DFT results

Q: What does r2SCAN give for As2LaP (Pm) (at T = 300 K)?
A: The phonon frequency below which 50% of the heat is carried is 60 cm⁻¹ and the phonon frequency below which 90% of the heat is carried is 120 cm⁻¹.

Q: What does r2SCAN give for BaZnB2O5 (C2) (at 300 K)?
A: The phonon frequency below which 50% of the heat is carried is 45 cm⁻¹ and the phonon frequency below which 90% of the heat is carried is 107 cm⁻¹.